Ga2AlN3 (space group P63mc) by PBE+D3(BJ) -> atomic volume 11.2 Å^3/atom
Rb3BrI2 (space group P4/mmm), in the unit cell of Cs3BrI2 by PET-OMAD-S (machine-learned potential) -> min. optical phonon freq. at Γ (imag. as negative) 17.01 cm⁻¹